Simulation summary

Crystal, Symmetry, System, Theory, Remark, Result
low-density a-InGaZnO4 (ρ = 4.75 g/cm³), -, "In atom (bonded to 5 O; 3.79 Å from the defect) at interstitial H (charge -1; as H on metal; nearest metals Ga at 1.6 Å, In at 2.6 Å, Zn at 2.7 Å, In at 3.4 Å and Ga at 3.6 Å)", r2SCAN, "such values missed their lab check, which had only other elements; a learned potential made the glass; usually not the lowest form at this charge", indium-115 quadrupolar coupling C_Q 320 MHz; EFG asymmetry parameter η 0.71
"Si–Ge hydrolysis (cluster: SiH(OH)2-GeH3, model for: SiGe, reagent and solvent: water)", -, associative reaction in pure water with 3 more waters included explicitly, ωB97M-V/SMD//B3LYP-D4, this method missed its lab check; the change with temperature is unreliable; a lower path may exist; ωB97M-V's barriers for Ge and SiGe are far above those from measured etch rates, Gibbs free energy barrier at 80 °C (largest rise from the reactants or any preceding minimum) 81.7 kJ/mol; log10(k_Eyring/s⁻¹) per bond at 80 °C in pure water 0.8; Gibbs free energy barrier at 160 °C (largest rise from the reactants or any preceding minimum) 92.7 kJ/mol; log10(k_Eyring/s⁻¹) per bond at 160 °C in pure water 1.8
the gas-phase dissociation CF3CH=CHCF3⁻ → CF3CHCHCF2⁻ + F, -, "parent molecule: (E)-1,1,1,4,4,4-hexafluoro-2-butene", ωB97M-V//ωB97X-D3(BJ), not checked against measurements, reaction energy for dissociation at 0 K 3.76 eV
La10Si8O3, P6/mmm, r2SCAN-relaxed structure, r2SCAN + Boltzmann transport with a constant mean free path, "this method missed its lab check; the bands' parts of the mean Hall coefficient nearly cancel, so unequal scattering could change even its sign", Hall carrier concentration nH at 295 K (from the magnitude of the mean RH) 1.40 ×10²² cm⁻³; μH(295 K) per nm of mean free path 1.22 cm²/(V s)
isolated slab with 8 metal-atom layers built from bulk ferroelectric Pca21 ZrO2 in the (011) orientation, -, "[001] polar axis, added O coverage of 3 per 38 Å² on each face, bound as peroxide", r2SCAN+rVV10, not checked against measurements, mean cation Bader charge QB in cation layer 7 from the positively polarised surface 2.68 e; mean cation Bader charge QB in cation layer 8 from the positively polarised surface 2.61 e
"amorphous Si3N4 film surface with NH2 and NH site densities of 4.3 and 4.3 nm⁻², respectively", -, "reaction N-H* + Ru(tmm)(CO)3 → N-Ru(CO)3(tmm·H)* (Ru(tmm)(CO)3 = tricarbonyl(trimethylenemethane)ruthenium) at a full inhibitor layer of CF3COOH (bound by CF3COOH + NH2* → C2O2F3* + NH3; 3.4 per nm²), 1.16 nm² supercell", ωB97M-V//r2SCAN+rVV10, not checked against measurements; its edge-sharing tetrahedra may be unusually reactive; one patch of a glass that a learned potential made; the slab has a lower form, energy of the adsorbed products relative to the separated reactants 0.64 eV
Al3Sc (scandium trialuminide), Pm-3m, niobium replacing scandium, r2SCAN, not checked against measurements, heat of solution of niobium (references: bulk Nb and bulk Sc) 0.62 eV
amorphous AlF3 model, -, "reaction Al(CH3)2* + F* + CH4(g) → Al(CH3)3* + HF(g) at a top Al atom (originally bonded to 5 F), 1.39 nm² surface cell", r2SCAN+rVV10, not checked against measurements; a state may be metastable; one site of one small amorphous model, ΔE_rxn for the ligand-uptake step 3.01 eV
amorphous In-Ga-Zn oxide (In:Ga:Zn = 1:2:1), -, "O atom (bonded to 1 In, 1 Ga and 1 Zn at 1.83 to 2.05 Å), defect-free, quenched sample 2", LAK on r2SCAN geometries, such values missed their lab check; a learned potential made the glass, ¹⁷O NMR quadrupolar coupling parameter C_Q 3.93 MHz
In3AlAs4, P-43m, "interstitial Na, an ordered alloy", r2SCAN+rVV10 with HSE06 band edges + a hydrogenic model with r2SCAN's band mass, "a lower state may be missing; spin-orbit coupling matters here, and is left out", donor level (+/0) above Ev 1.03 eV; donor level (+/0) below Ec 0.00 eV
W cluster with 4 atoms on Ru(0001), -, "lowest-energy geometry found, no chemical reaction with the support", RPBE, the same calculation in r2SCAN+rVV10 missed its lab check, cluster binding energy per atom vs. separated adatoms on the surface (positive = bound) -0.02 eV; ΔE for detaching one adatom to infinite separation on the surface 0.01 eV; excess energy per atom relative to the bulk metal 1.36 eV; binding energy per atom relative to free atoms (positive = bound) 6.29 eV; energy to split into supported clusters of 2 and 2 atoms 0.41 eV
isolated neutral Sc–Tc atom pair, -, "collision: head-on, energy: CM frame, electronic state: lowest found", scalar-relativistic ωB97M-V, not checked against measurements, minimum approach distance at an energy of 1 eV 1.626 Å; minimum approach distance at an energy of 3 eV 1.546 Å; minimum approach distance at an energy of 10 eV 1.408 Å; minimum approach distance at an energy of 30 eV 1.236 Å; minimum approach distance at an energy of 100 eV 1.008 Å; minimum approach distance at an energy of 300 eV 0.801 Å
Y-doped tetragonal (P42/nmc) HfO2 with Y on 18.8% of cation sites and compensating vacancies on 4.69% of O sites, -, "0 GPa, Hf26Y6O61 quasirandom supercell, single configuration", r2SCAN+rVV10, "the tetragonal cell is distorted, and is tetragonal only on average; nearer to cubic than to tetragonal", mean Bader net atomic charge on yttrium 2.26 e; mean Bader net atomic charge on hafnium 2.73 e; mean Bader net atomic charge on oxygen -1.38 e
"NbSi2 film grown by thermal ALD from successive Nb(CH3)3Cl2, SiH4 and H2 exposures, in that order, on Si-terminated NbSi2(10-12)", -, "doses: 10 Pa for 2 s then 100 Pa for 10 s then 100 Pa for 10 s, with 5 s purges", a mean-field microkinetic model on rev-vdW-DF2 (worse than guessing on published processes), "this model missed its lab check; the model has no sink for the precursor's carbon, so any that stays limits growth; some by-products' volatility is assumed; saturation is unsure, as dense layers rebuild the surface; self-limited growth, with solid SiC favoured", net areal density of Nb atoms added per cycle at 300 °C 0.19 atoms/nm²; net areal density of Si atoms added per cycle at 300 °C 0.39 atoms/nm²; net areal density of Nb atoms added per cycle at 400 °C 0.84 atoms/nm²; net areal density of Si atoms added per cycle at 400 °C 1.7 atoms/nm²
AlH3_ads → AlH2_ads + H_ads on aluminum-terminated RuAl(100), -, -, RPBE//rev-vdW-DF2, -, activation barrier relative to the adsorbed reactant 0.80 eV; ETS relative to the gas-phase reactant -1.23 eV
amorphous HfO2 surface bearing 6.7 OH groups per nm², -, "inhibitor layer of acetic acid (bound by AcOH + OH* → C2H3O2* + H2O), 1.19 nm² supercell", optB88-vdW//r2SCAN+rVV10, r2SCAN+rVV10 missed its lab check on layers' densities and losses; one patch of a glass that a learned potential made, stepwise reaction energy per added molecule for a coverage increase from 5 to 5.9 molecules/nm² -0.02 eV; stepwise reaction energy per added molecule for a coverage increase from 5.9 to 6.7 molecules/nm² 0.06 eV
gaseous AlMe(NH2), -, name: amido(methyl)aluminium, CCSD(T)//ωB97X-D3(BJ), not checked against measurements, ionization energy without geometry relaxation 7.30 eV; IE_ad 6.42 eV; vertical EA 0.71 eV; adiabatic electron affinity 1.00 eV; VDE of the anion 1.23 eV
molecular N2 interstitial defect in amorphous GaZnO (Ga/Zn = 1/5), -, "vs. gas-phase N2, Fermi level set to the CB edge, site by a void, relaxed structure for q = 0: N2 molecule, zero metal coordination on each N", r2SCAN, a learned potential made the glass; not checked against measurements; without dispersion; one site in one model, energy required to form the defect in charge state 0 0.95 eV
wurtzite ZnO, P63mc, "interstitial Na, in the lowest form on its migration path", PBEsol, a rival form or path lies close; not checked against measurements, "relaxation volume for q = +1, EF at the VBM 11.1 Å3; relaxation volume ΔV_rel of the +1 charge state, Fermi energy at the conduction band edge 12.7 Å3"
"lone Pt atom on free-standing graphene with a single C vacancy, strained by +6% biaxially", -, -, rev-vdW-DF2 on r2SCAN+rVV10 geometries, the same calculation in r2SCAN+rVV10 missed its lab check, "Eb at the lowest-energy site, relative to the free atom (positive = bound) 8.88 eV; transition-state energy for penetration relative to the free atom -7.87 eV; energy at the most stable site relative to an adatom on the pristine sheet -6.57 eV; saddle-point energy for permeation through the sheet, relative to an adatom on the pristine sheet -5.55 eV"
"anatase TiO2:Y,F (1 Y replacing Ti, 1 F replacing O, 8-formula-unit cell)", -, "stress-free Cm structure, most stable atomic arrangement found", r2SCAN+rVV10, not checked against measurements; functionals give different space groups, fractional contribution of oxygen to the valence band edge 0.94; normalised weight w_Ti at the conduction band edge 0.98
gas-phase reaction Al(SiH3)⁻ → Al⁻ + SiH3, -, -, ωB97M-V//ωB97X-D3(BJ), not checked against measurements, reaction energy for dissociation at 0 K 2.72 eV
NH + O⁻ channel of DEA to gaseous HNO, -, -, B2GP-PLYP-D3(BJ)//ωB97X-D3(BJ), not checked against measurements, 0 K thermochemical threshold energy 3.48 eV
amorphous SiO2 surface bearing 4.1 OH groups per nm², -, "reaction O-H* + BCl3 → O-BCl2* + HCl, 1.45 nm² supercell", optB88-vdW//r2SCAN+rVV10, r2SCAN+rVV10 missed its lab check on barriers; one patch of a glass that a learned potential made; the slab has a lower form, Ea from the adsorbed state 0.29 eV; ΔE‡ relative to the separated reactants -0.49 eV
the reaction AlHI2* → AlHI* + I* on Al-terminated Al3Ti(110), -, -, rev-vdW-DF2, this method missed its lab check; the top lies below the separated reactants or products, activation barrier relative to the adsorbed reactant 0.25 eV; ETS relative to the gas-phase reactant -2.08 eV
antipolar orthorhombic (Pbca) ZrO2 with Ti on 3.12% of the cation sites, -, "stress-free, one quasi-random Zr31TiO64 cell", HSE06 on r2SCAN+rVV10 geometries, not checked against measurements, "E_HOMO − E_HOMO(polar Pca2_1 phase), anion-aligned -0.12 eV; conduction band minimum relative to that of the polar Pca21 phase (aligned at the anions) -0.08 eV"
AsH2 + Br⁻ channel of DEA to gaseous AsH2Br, -, -, r2SCAN-D4//ωB97X-D3(BJ), not checked against measurements, 0 K thermochemical threshold energy -0.70 eV
gaseous SeMe(iPr), -, name: isopropyl(methyl)selenium, r2SCAN-D4//ωB97X-D3(BJ), this method's mean absolute error is over its lab check's limit, ionization energy without geometry relaxation 7.99 eV
the aqueous equilibrium [Ni(H2O)6]²⁺ + C2H4NO2⁻ ⇌ [Ni(C2H4NO2)(H2O)4]⁺ + 2 H2O, -, "ligand, in any protonation state: glycinate", ωB97M-V/SMD//B3LYP-D4 with no outer waters, this method missed its lab check; the method's mean absolute error on like measurements is 8.1 log units, log10 of the complex formation constant at 25 °C 15.3; standard Gibbs free energy change for the reaction at 25 °C -87.2 kJ/mol
the gas-phase ion-pair formation e⁻ + GaH(OH2) → Ga(OH2)⁺ + H⁻ + e⁻, -, -, ωB97M-V//ωB97X-D3(BJ), not checked against measurements, 0 K thermochemical threshold energy 7.17 eV
gas-phase reaction between TaI5 and SiF2 yielding the insertion product Ta(SiF2I)I4, -, -, ωB97X-D3(BJ), the bond is only partly broken in the product, 298 K reaction entropy at 1 bar -174.4 J/(mol K); zero-point energy correction to the reaction enthalpy 7.5 kJ/mol
bare Cu(111) surface, -, "Mo atom (in ClMoO2; bonded to 2 O and Cl, and to Cu of the surface) of the adsorbed product of the step MoO2Cl2 → MoO2Cl* + Cl*, adsorbed at an areal density of 1.14/nm²", RPBE ΔSCF on r2SCAN+rVV10 geometries, not checked against measurements; the product may have lower forms; less sure for a transition metal in a compound, "chemical shift of the molybdenum 3d5/2 binding energy relative to Mo with 2 O and 2 Cl neighbours in MoO2Cl2 vapour, with the surface's pre-adsorption work function added -5.16 eV"